Simulation summary

## BaSrMg6Ag4 in Pmmm, 1 + 1 superlattice
r²SCAN results
mean Ba–neighbor distance (18 nearest neighbors): 3.750 Å